First-principles data

LDA run on monoclinic TaMo₅ (space group P2/m) finished: shortest distance from Mo to its first shell of neighbours = 2.654 Å, longest distance from Mo to its first shell of neighbours = 3.183 Å
PET-MAD-S 1.6 (machine-learned potential) run on TiGeO4 (space group Pmmm) finished: volume = 9.9 Å³ per atom